Compound & Case & Functional & Remark & Result \\
\hline
bare Cu2O(111) & ordered monolayer of the amine C4H11N (R-NH2 → RNH2*, R = butyl), 4.84 molecules per nm², 3 per cell & r2SCAN+rVV10 on rev-vdW-DF2 geometries & not checked against measurements; a non-stoichiometric surface may be more stable; not every molecule is bonded to the surface; includes a rearrangement of the surface & SAM formation energy per molecule vs the unfunctionalized surface and gas-phase precursor (negative if exothermic) -1.63 eV \\
one Ir atom on free-standing monolayer 1H-MoS2 with a 21.8° tilt boundary of pentagons and heptagons, with S-S bonds & - & HSE06+rVV10 on r2SCAN+rVV10 geometries & the same calculation in r2SCAN+rVV10 missed its lab check; the path didn't fully converge & energy at the penetration transition state, referenced to the free atom -5.90 eV; transition-state energy for passing through the sheet, relative to an adatom on the pristine sheet -2.87 eV \\
the reaction CHCHCHCCH* → CHCHCH* + CHC* on Si-terminated NiSi2(111) & - & harmonic transition-state theory on r2SCAN+rVV10//rev-vdW-DF2 & the same calculation in rev-vdW-DF2 missed its lab check on barriers & base-10 logarithm of the forward reaction rate constant in s⁻¹ at 200 °C 0.2; base-10 logarithm of the forward reaction rate constant in s⁻¹ at 300 °C 2.5; base-10 logarithm of the forward reaction rate constant in s⁻¹ at 400 °C 4.2; lg(k$_{rev}$/s⁻¹) at 300 °C, site-normalised, unit coverages 7.9 \\
wurtzite AlN with Sc on 8.33% of the cation sites & (0001) film at -2% biaxial strain, one quasi-random Al44Sc4N48 cell & r2SCAN+rVV10 & - & ρ 3.400 g/cm3; effective polar optical phonon frequency in the plane normal to c 689 cm^-1; effective polar phonon frequency for E ∥ c 621 cm^-1 \\